{"formula": "slab of Ge(110) whose top-layer atoms are each capped with one H", "case": "etch step (*Ge)(*GeH)GeF2 + HF(g) + H2O(g) → (*GeH)GeF3 + *GeH + H2O(g) (HF breaking the Ge-Ge back bond, with H2O as the proton's relay; once the site has reacted with 1 HF), cell area 1.36 nm²", "xc": "HSE06-D3(BJ)//r2SCAN+rVV10 with a ωB97M-V cluster correction", "remark": "r2SCAN+rVV10 missed its lab check on barriers; a higher saddle may lie on the way; other bonds change too", "reaction barrier measured from the adsorbed initial state [eV]": 4.24, "barrier height relative to the separated reactants [eV]": 3.40, "activation energy of the reverse reaction starting from the adsorbed products [eV]": 2.96}
{"formula": "F-covered amorphous SiO2 (4.1 F atoms/nm²)", "case": "etch step (*O)SiF3 + CF3(g) → *O• + SiF3(CF3)(g) (CF3• breaking the last Si-O back bond, from the Si side; once the site has reacted with 1 HF), bonded neighbors of one Si in the initial state: F (1.56 Å), F (1.56 Å), F (1.57 Å), O (1.60 Å), lateral cell area 1.45 nm²", "xc": "HSE06-D3(BJ)//r2SCAN+rVV10", "remark": "this method missed its lab check on barriers; one patch of a glass that a learned potential made; one site of one small amorphous model; semilocal DFT tends to lower or remove radicals' barriers; the surface is metastable, as it has a lower form", "reaction barrier with respect to the adsorbed reactant [eV]": 2.95, "TS energy relative to separated reactants [eV]": 2.70, "activation energy of the reverse reaction, measured from the adsorbed products [eV]": 0.28, "highest overall barrier between any state and a later state, with the desorption step counted [eV]": 2.95}
{"formula": "H/Si(100)-(2×1) with one H at each end of every dimer", "case": "reaction Si-H* + Ga(NMe2)3 → Si-Ga(NMe2)2* + HNMe2 (ligand exchange on a hydrogen-ended surface), cell area 1.18 nm²", "xc": "HSE06-D3(BJ)//r2SCAN+rVV10", "remark": "not checked against measurements", "ΔE‡ relative to the adsorbed reactants [eV]": 0.63, "ETS relative to the separated reactants [eV]": -0.14, "reverse barrier height measured from the adsorbed product state [eV]": 1.70, "overall barrier height including desorption, max(Ej − Ei) over all states i and later states j [eV]": 0.94}